Simulation summary

Formula, Case, Theory, Wiberg bond order from Ti to F, Wiberg bond order from Ti to hydroxide, Lowest Wiberg bond order from Ti to water, Highest Wiberg bond order from Ti to water
aqueous [TiF2(OH)2(H2O)2], "distorted octahedral, singlet", ωB97M-V/SMD//B3LYP-D4 with no outer waters, 0.66, 1.03, 0.23, 0.24